crystal	space group	theory	remark	formation energy referenced to the P3m1 phases of ZnHgSSe and ZnHgSTe [meV per atom]
monoclinic ordered Zn0.5Hg0.5S0.5Te0.25Se0.25	Pm	LDA	doubtful: it includes the strain energy of another functional's geometry	2.065